Formula  Case  Method  Remark  Quadrupole coupling C_Q of ¹⁷O [MHz]
a-InGaZnO₄ at a low density of 5.24 g/cm³  O atom (bonded to 2 In and 2 Zn; 3.43 Å from the defect) at interstitial H (charge +1; as a hydroxyl; nearest metals Zn at 2.5 Å, Zn at 2.6 Å, Zn at 2.6 Å, In at 2.7 Å and In at 3.2 Å)  HSE06 on r2SCAN geometries  such values missed their lab check; a learned potential made the glass; includes a lasting rearrangement of the glass  1.38
amorphous In-Ga-Zn oxide (In:Ga:Zn = 2:1:2)  O atom (bonded to 2 In and 2 Zn; 2.47 Å from the defect) at an O vacancy holding two H (charge 0; as two H on metals; the missing O was bonded to 3 In and 1 Ga; nearest metals Ga at 1.9 Å, In at 2.3 Å, In at 2.6 Å, In at 2.6 Å and Ga at 3.3 Å)  LAK on r2SCAN geometries  such values missed their lab check; a learned potential made the glass; the sign means little, as η is near 1  1.91
non-crystalline In–Ga–Zn oxide with [In]:[Ga]:[Zn] = 2:3:1  O atom (bonded to 2 In and 1 Zn; 3.56 Å from the defect) at interstitial H (charge -1; as H on metal; nearest metals In at 1.8 Å, Ga at 1.8 Å, Zn at 2.8 Å, Ga at 3.0 Å and In at 3.1 Å)  LAK on r2SCAN geometries  such values missed their lab check; a learned potential made the glass; usually not the lowest form at this charge  2.86
non-crystalline In–Ga–Zn oxide with [In]:[Ga]:[Zn] = 1:3:6  O atom (bonded to 2 Ga and 1 Zn; 3.90 Å from the defect) at interstitial H (charge +1; as a hydroxyl; nearest metals Ga at 2.4 Å, Zn at 2.4 Å, Zn at 2.6 Å, Ga at 3.2 Å and Zn at 3.4 Å)  LAK on r2SCAN geometries  such values missed their lab check; a learned potential made the glass  5.37